DFT results

Crystal & Space group & System & Functional & Result \\
\hline
tetragonal VCrMg₆O₈(100) slab & #123 & top layer Mg₄O₄, then Mg₂CrVO₄ and, on the other side, top layer Mg₂CrVO₄, then Mg₄O₄ & r2SCAN meta-GGA & average surface energy 0.92 J m⁻²; mean direction-averaged surface stress (tensile positive) 4.4 N/m \\
hexagonal CuDyGe(0001) slab & #186 & top layer half a plane of Dy, then Cu and, on the other side, top layer half a plane of Dy, then Ge & r2SCAN meta-GGA & average surface energy 1.64 J m⁻²; mean direction-averaged surface stress (tensile positive) 0.9 N/m \\
monoclinic Ti₆CO₃N₂(001) slab & #12 & top layer half a plane of N, then Ti, O, Ti and C and, on the other side, top layer half a plane of N, then Ti, O, Ti and N & r2SCAN meta-GGA & average surface energy 2.36 J m⁻²; mean direction-averaged surface stress (tensile positive) 2.6 N/m \\
tetragonal Rh₃RuLa₂P₄(001) slab & #115 & top layer La, then Rh and, on the other side, top layer P, then RuRh & r2SCAN meta-GGA & average surface energy 1.48 J m⁻²; mean direction-averaged surface stress (tensile positive) 0.3 N/m \\
hexagonal Ru₆ScP₄(0001) slab & #187 & top layer Ru₃P₃, then ScRu₃P and, on the other side, top layer ScRu₃P, then Ru₃P₃ & r2SCAN meta-GGA & average surface energy 2.49 J m⁻²; mean direction-averaged surface stress (tensile positive) 1.8 N/m \\
15R-ZnS(10-14) slab & #160 & top layer Zn, then S and, on the other side, top layer Zn, then Zn and S & r2SCAN meta-GGA & average surface energy 0.72 J m⁻²; lowest empty surface level below the bottom of the conduction band 0.72 eV; mean direction-averaged surface stress (tensile positive) 0.4 N/m \\
triclinic Fe₁₁O₁₂(010) slab & #2 & top layer Fe₃O₄, then Fe₄O₃ and, on the other side, top layer Fe₄O₃, then O & r²SCAN+U & average surface energy 0.81 J m⁻²; mean direction-averaged surface stress (tensile positive) 2.5 N/m \\
κ-AlCo₃C(110) slab & #221 & top layer 2 Co, then CoAlC and, on the other side, top layer CoAlC, then 2 Co & r2SCAN meta-GGA & average surface energy 2.51 J m⁻²; mean direction-averaged surface stress (tensile positive) 2.8 N/m \\
rhombohedral Hf₃Sc₅N₈(10-11) slab & #166 & top layer half a plane of Sc₂Hf₂, then 4 N & r2SCAN meta-GGA & average surface energy 3.32 J m⁻²; mean direction-averaged surface stress (tensile positive) -0.4 N/m \\
cubic AlVNi₂(100) slab & #225 & top layer VAl, then 2 Ni and, on the other side, top layer 2 Ni, then VAl & r2SCAN meta-GGA & average surface energy 2.70 J m⁻²; mean direction-averaged surface stress (tensile positive) 3.4 N/m \\
trigonal GaNbHfC(0001) slab & #164 & top layer Ga, then Nb and, on the other side, top layer Hf, then C & r2SCAN meta-GGA & average surface energy 2.35 J m⁻²; mean direction-averaged surface stress (tensile positive) 2.3 N/m \\
orthorhombic GaRuSc(011) slab & #74 & top layer RuGa₂, then Sc and, on the other side, top layer Sc, then Ru & r2SCAN meta-GGA & average surface energy 1.93 J m⁻²; mean direction-averaged surface stress (tensile positive) 1.7 N/m \\
tetragonal SrHfO3 & I4/mcm & (001) surface, ending in SrO over HfO2 and, on the other side, ending in HfO2 over SrO & r2SCAN meta-GGA & average surface energy 1.34 J m⁻²; E − E_VBM of occupied surface states 0.86 eV; mean direction-averaged surface stress (tensile positive) 0.8 N/m \\
tetragonal Sn₂PtIrSr(101) slab & #129 & top layer 2 Sr, then PtSn and, on the other side, top layer PtSn, then IrSn & r2SCAN meta-GGA & average surface energy 0.98 J m⁻²; mean direction-averaged surface stress (tensile positive) 0.8 N/m \\
triclinic FeBiOTe₂(010) slab & #1 & top layer O, then 2 Bi and, on the other side, top layer Te, then Te and 2 Fe & r2SCAN meta-GGA & average surface energy 0.37 J m⁻²; mean direction-averaged surface stress (tensile positive) 0.5 N/m \\
Nd4MgIr & F-43m & (100) surface, ending in half a plane of Mg over 2 Ir and, on the other side, ending in half a plane of Mg over Nd & r2SCAN meta-GGA & average surface energy 1.05 J m⁻²; mean direction-averaged surface stress (tensile positive) 0.4 N/m \\